Computed values

* adsorbed CH3CCH on Rh(100): r2SCAN+rVV10//rev-vdW-DF2 (remark: the same calculation in rev-vdW-DF2 missed its lab check) Ead (negative = bound) -3.62 eV, E_f (vs. CH4(g), H2(g)) 1.69 eV
* amorphous hydrogenated silicon-rich nitride (SiN:H) with 13 atomic percent hydrogen (simulation cell Si52N56H16), reaction Si-H + NH3 → Si-NH2 + H2 of one molecule with one Si-H bond, representative Si–H bond (1.49 Å) at an Si with 1 H, 2 N and 1 Si neighbours, the leaving H having 1 Si neighbours: r2SCAN on r2SCAN+rVV10 geometries (remark: not checked against measurements; the glass is a bond-switching model) encounter complex energy relative to the infinitely separated molecule and glass 1.26 eV
* dissociation of adsorbed N2H4 to adsorbed NH2NH and H on Mo(110) with 2.3 preadsorbed acetylacetonate ligands per nm², 1.75 nm² cell, acac: acetylacetonate: rev-vdW-DF2 (remark: not checked against measurements; the layer has a lower arrangement that the search missed) surface reaction energy ΔE, each adsorbate in its own cell -0.77 eV
* CH2CH2I adsorbate on Ir(111) precovered with acetylacetonate (acac) at an areal density of 3.1 nm⁻², 1.61 nm² cell, acac: acetylacetonate: rev-vdW-DF2 (remark: the layer rearranges into a higher form than its reference, and a lower one may exist; an adsorbed state may be short-lived; the layer has a lower arrangement that the search missed; the search may have missed a lower arrangement of the layer) net adsorbate charge (Bader partitioning of the electron density) -0.22 e, change in work function due to adsorption 0.53 eV, upper end of the adsorbate's harmonic vibrational spectrum 3081 cm^-1
* single S atom adsorbed on Al(110): transition-state theory on r2SCAN+rVV10 (remark: this method missed its lab check on barriers; a lower route may have been missed) single-path hopping rate in the most favourable direction at 25 °C 53000 s⁻¹, single-path hopping rate in the most favourable direction at 100 °C 2e+06 s⁻¹, single-path hopping rate in the most favourable direction at 250 °C 1.3e+08 s⁻¹, single-path hopping rate in the most favourable direction at 400 °C 1.3e+09 s⁻¹
* HfZrO4 (HZO) (Pc, No. 7), Hf-site Ag, polar orthorhombic phase, Hf and Zr in alternate (001) planes, charge +1, spin 1, about C1 symmetry, nucleus: O with 2 Hf at 2.13 to 2.30 Å, 2 Zr at 2.15 to 2.30 Å and 1 O at 2.35 Å, 2.35 Å from the atom with the most spin: PBEsol on HSE06 geometries (remark: a lower, rearranged state exists) Fermi contact hyperfine coupling a_iso of ¹⁷O -8.84 MHz, electron–nuclear dipolar coupling constant T for ¹⁷O (A∥ = A_iso + 2T) -12.2 MHz, ¹⁷O CQ 2.06 MHz, Voronoi atomic spin population ρ 0.153 electrons
* SiH2I adsorbed on the mixed nickel/silicon-terminated (111) face of NiSi already covered with 6.9 chlorine atoms per square nanometer, in-plane cell area 1.16 nm²: optB88-vdW//rev-vdW-DF2 (remark: the same calculation in rev-vdW-DF2 missed its lab check on clean surfaces) formation energy w.r.t. SiH4(g) + HI(g) + H2(g) -1.08 eV, coverage-induced change in adsorption energy from the clean surface (positive if weaker) 0.80 eV
* reaction Hf(CH3O)(MeCp)2(NH)* → Hf(CH3O)(MeCp)2* + NH* on Hf/N-terminated HfN(100): rev-vdW-DF2 Hf-N bond length in the transition state (breaking bond) 3.08 Å, modulus of the imaginary harmonic frequency of the transition structure on a rigid slab 172 cm^-1, q_Bader(ads) at the TS -1.78 e, zero-point vibrational energy correction to the forward reaction barrier -0.07 eV
* α-Al2O3(0001) after fluorination, with 15.3 F atoms/nm² in bridge sites, C atom (in CH2; bonded to 2 H, and to F and Al of the surface) of reacted CH2 (turned into CH2F (with F from the slab, on Al)), 0.73 nm⁻² coverage: PBEsol ΔSCF on r2SCAN+rVV10 geometries (remark: not checked against measurements; other products may be lower) C 1s CLS relative to C coordinated to 4 H in an isolated CH4 molecule 0.97 eV
* Ru(0001) with one fcc-bound H atom per top-layer Ru atom, Ta atom (in C16H40N4Ta, which has no bond to the surface; bonded to 4 N) of reacted Ta(NtBu)(NEt2)3 (turned into C16H40N4Ta (with H from the slab, with no bond to the surface)), 0.63 nm⁻² coverage: r2SCAN+rVV10 (remark: other products may be lower) shortest Ta-N bond distance 1.77 Å, largest bond length d(Ta–N) 2.22 Å, vertical position with respect to the top non-H surface atom prior to adsorption 4.9 Å
* the gas-phase ion-pair formation e⁻ + CoCp(C2Me2) → CoCp⁻ + MeC≡CMe⁺ + e⁻, C2Me2: 2-butyne: r2SCAN-D4//ωB97X-D3(BJ) (remark: not checked against measurements; a ground state's spin is unsure; a structure keeps a stray imaginary mode) thermochemical threshold at 0 K 10.46 eV
* interstitial H near the interface of SiO2 on Si0.75Ge0.25(110) strained to Si, 0.3 Å into the Si0.75Ge0.25 from interface 1, bonded to 2 Si at charge +1, bonded to 1 Si at charge -1, Fermi level at the VBM of Si0.75Ge0.25, against H2 molecules: HISS (remark: one site in one model; not checked against measurements) defect formation energy in charge state +1 0.51 eV, defect formation energy in charge state -1 2.06 eV
* Hf0.5Zr0.5O2 in the polar orthorhombic (Pca2₁) phase with anion-site N (3.12%) and compensating vacancies on 1.56% of the O sites, single-domain (001) epitaxial film at -2% in-plane biaxial strain, single Hf16Zr16O61N2 SQS, 1 ∥ long axis, 3 ∥ polarization defined relative to the fluorite phase: r²SCAN (remark: not checked against measurements) piezoelectric tensor component e31 -0.75 C/m², piezoelectric tensor component e32 -1.47 C/m², piezoelectric tensor component e15 -0.01 C/m², piezoelectric tensor component e24 0.78 C/m²
* gas-phase reaction Ru(CO)4(PH3) → Ru(CO)3(PH3) + CO: a collision-limit estimate on r2SCAN-D4//PBE0-D3(BJ) (remark: not checked against measurements) log10 k∞ (s⁻¹), upper bound, 200 °C 1.8
* FeAl (Pm-3m), in shear on (110) along [001], other stresses relaxed: RPBE (remark: not checked against measurements; in r2SCAN an instability sets in before the peak) critical engineering shear strain at the stress peak 24.5 %
* non-crystalline InGaZnO4 formed by cooling at 3 kelvin per picosecond, Zn atom (neighbours O at 1.97, 1.99 and 2.02 Å; H at 1.66 Å; nearest metal Zn at 3.02 Å; 1.66 Å from the defect) at an O vacancy holding one H (charge -1; as H on metal; the missing O was bonded to 2 In and 2 Zn; nearest metals In at 1.7 Å, Zn at 1.9 Å, In at 2.1 Å, Zn at 2.4 Å and Ga at 3.4 Å): LAK ΔSCF on r2SCAN geometries (remark: not checked against measurements; a learned potential made the glass; it may ionize in a larger cell; metals trap two of the electrons, and in HSE06 such forms are almost never as stable as charge +1; without the cell's charged background, about 0.2 eV higher per unit of positive charge) ΔBE(Zn 2p) relative to the Zn mean in the defect-free film 0.06 eV
* amorphous indium-gallium oxide (1:2 In:Ga), O atom (of a hydroxyl; neighbours Ga at 1.98 Å (which has 5 O), In at 2.16 Å (6 O), In at 2.51 Å (7 O); H at 1.002 Å; 1.0 Å from the defect) at interstitial H (charge +1; as a hydroxyl; nearest metals Ga at 2.3 Å, Ga at 2.4 Å, In at 2.5 Å, Ga at 3.0 Å and In at 3.0 Å): HSE06 on r2SCAN geometries (remark: such values missed their lab check; a learned potential made the glass; the sign means little, as η is near 1) ¹⁷O quadrupole coupling C_Q (eQV_zz/h) 4.39 MHz, electric field gradient asymmetry parameter 0.83
* AlN (aluminum nitride), N–N defect pair (N_i–N_i), charge +2, Cs symmetry, local vibrational mode: the 2nd highest of 4, shared by the defect's N and N: r²SCAN harmonic isotopic shift on replacing both ¹⁴N atoms of the defect with ¹⁵N -36.3 cm^-1, Δω_harm (¹⁴N → ¹⁵N, one N at 1.34 Å from the defect N) -7.5 cm^-1
* α-cristobalite SiO2(101) with 4.9 single silanols per nm², band of the antisymmetric C-H stretch of CH3 bonded to N (the higher in wavenumber of 2 such; 5 modes per cell) at the reacting site after the step O-H* + HfCp(NMe2)3 → O-Hf(NMe2)3* + CpH, 1.6 nm² cell: r2SCAN+rVV10 (remark: such values missed their lab check in r2SCAN+rVV10; the product may have lower forms) harmonic band position averaged over modes with intensities as weights 3070 cm^-1, anharmonic wavenumber ν̃_anh (Morse approximation) 2934 cm^-1, harmonic wavenumber after deuteration (H → D) 2271 cm^-1
* planar-constrained hexagonal h-GaN with 8.33% of the cations replaced by Zn and 8.33% by Ti, εxx = εyy = +2% referred to the wurtzite phase's (0001) plane, one SQS realization, Ga40Zn4Ti4N48: HSE06 on r2SCAN+rVV10 geometries (remark: not checked against measurements) valence-band maximum (VBM) position vs. that of the WZ film, with energies lined up at the anions 0.36 eV, E_CBM − E_CBM(wurtzite film), aligned at the anions 0.31 eV
* GaAlSb2 (P-4m2), Pt on Ga's site, an ordered alloy: r2SCAN+rVV10 Q_Bader(Pt), q = 0 -0.75 e, Q_Bader(Pt), q = -2 -0.84 e
* fluorinated monoclinic HfO2(-111), with 18.3 F per nm², surface Hf atom (bonded to 3 O and 4 F, and to O of the adsorbate; 2.2 Å below the adsorbate-free surface's top heavy atom) beside intact adsorbed O3, coverage 0.76 per nm²: PBEsol ΔSCF on r2SCAN+rVV10 geometries (remark: its lab check passed, but had no case like this; the surface is metastable, as it has a lower form; less sure for a transition metal in a compound) ΔEB(Hf 4f7/2) relative to the substrate line 1.01 eV
* CH3 adsorbates on η2-CuAl(001) with Al/Cu termination, b < c < a axis convention, in-plane cell area 1.23 nm²: rev-vdW-DF2 (remark: the surface itself rearranges; at best metastable in rev-vdW-DF2; may be far too high, as forms that rebuild the surface were set aside) work function Φ at 10.6 nm⁻² 4.55 eV, Bader net charge per adsorbed species (mean) at 10.6/nm² -0.62 e
* RuCl2(CO)3 on Al-terminated RuAl(100) with 13.0 H atoms per nm² preadsorbed, in-plane cell area 1.07 nm²: r2SCAN+rVV10//rev-vdW-DF2 (remark: the same calculation in rev-vdW-DF2 missed its lab check on clean surfaces; the layer rearranges into a higher form than its reference, and a lower one may exist; it may split as it lands) Ead (negative = bound) -5.25 eV
* Al2O3 on 4H-SiC(0001), O atom (bonded to 4 Al at 1.81 to 2.13 Å; 2.3 Å from the defect's centre; 5.0 Å into the amorphous Al2O3 from the interface at the Si face (0001) of 4H-SiC) at an O vacancy (charge 0; 5.3 Å into the amorphous Al2O3 from the interface at the C face (000-1) of 4H-SiC) in a stack: r2SCAN ΔSCF on HSE06 geometries (remark: atoms' shifts narrowly missed their lab check; one small model of the interface; not converged with the cell's size) O 1s binding energy shift with respect to the same atom without the defect 0.12 eV
* amorphous indium-gallium oxide (1:5 In:Ga), O atom (bonded to 2 In and 2 Ga at 1.91 to 2.19 Å), quenched sample no. 6, free of defects: r²SCAN (remark: such values missed their lab check; a learned potential made the glass) ¹⁷O quadrupole coupling C_Q (eQV_zz/h) 3.93 MHz, electric field gradient asymmetry parameter 0.27
* hydrogen-covered silicon (111) surface, reaction CH3(g) + H* → CH4(g) (abstraction by a radical) at a surface Si atom, A = 1.15 nm² per surface cell: HSE06-D3(BJ)//r2SCAN+rVV10 with a ωB97M-V cluster correction (remark: not checked against measurements) pre-reaction adsorption energy, negative when bound -0.11 eV, E(separated products) − E(separated reactants) -1.24 eV, reaction energy to the adsorbed product state, referenced to the separated reactants, before desorption -1.35 eV, energy needed to release the adsorbed product into the gas phase 0.10 eV
* bare InAs(110) surface, reaction N2H4 → NHNH2* + H* (dissociative adsorption), A = 1.57 nm² per surface cell: transition-state theory on rev-vdW-DF2//r2SCAN+rVV10 (remark: r2SCAN+rVV10 missed its lab check on barriers) log10[k(400 °C)/s⁻¹], starting from the adsorbed state -0.5
* Ta2Si (ditantalum silicide) (I4/mcm, No. 140), unsupported nanowire of diameter 0.83 nm with its axis along [100], made, 21 atoms/cell, cell formula Ta14Si7, 300 K, I ∥ wire axis: r²SCAN (remark: not checked against measurements; magnetic here, unlike the bulk, perhaps spuriously; functionals differ widely on its moments; another spin state competes; another spin state is nearly tied, and may conduct very differently) ballistic-limit conductance (chemical potential shift Δμ = -0.2 eV) 1.20 G₀, ballistic-limit conductance (chemical potential shift Δμ = -0.1 eV) 1.66 G₀, ballistic-limit conductance (chemical potential shift Δμ = +0.1 eV) 1.76 G₀, ballistic-limit conductance (chemical potential shift Δμ = +0.2 eV) 1.03 G₀
* bilayer of α-In2Se3-type Al2Te3 (fourfold side up) on α-In2Se3-type Al2Te3 (fourfold side down) in AbBcA BcAaB stacking, bottom-up stacking notation, uppercase anions: LDA (remark: not checked against measurements) interlayer distance between facing atomic planes 3.185 Å, ω_shear (rigid layers) 14.6 cm^-1, LB mode frequency (rigid-layer approximation) 21.8 cm^-1
* C5H7O2* (acac) → CH3CCHC(CH3)O* + O* on mixed Co/Si-terminated CoSi2(110), acac: acetylacetonate: harmonic transition-state theory on rev-vdW-DF2 (remark: this method missed its lab check on barriers) base-10 logarithm of the forward reaction rate constant in s⁻¹ at 200 °C 7.5, base-10 logarithm of the forward reaction rate constant in s⁻¹ at 300 °C 8.5, base-10 logarithm of the forward reaction rate constant in s⁻¹ at 400 °C 9.2, log10 of the reverse rate constant in s⁻¹ at 300 °C, per site at unit coverages -2.9
* non-crystalline Ga2O3, Ga atom (with a share of the trapped electrons; neighbours O at 1.88, 1.90, 2.06 and 2.08 Å; nearest metal Ga at 2.41 Å; 3.46 Å from the defect) at interstitial H (charge -1; as a hydroxyl; nearest metals Ga at 2.4 Å, Ga at 2.6 Å, Ga at 2.6 Å, Ga at 2.7 Å and Ga at 2.8 Å): HSE06 ΔSCF on r2SCAN geometries (remark: not checked against measurements; a learned potential made the glass; metals trap two of the electrons; includes a lasting rearrangement of the glass; without the cell's charged background, about 0.2 eV higher per unit of positive charge) ΔBE(Ga 2p) relative to the Ga mean in the defect-free film -0.75 eV